formula & symmetry & method & electron effective mass [electron masses] \\
\hline
rhombohedral magnesium copper telluride MgCu$_2$Te$_2$ & R$\bar{3}$m, #166 & DFT-PBEsol & 0.07 \\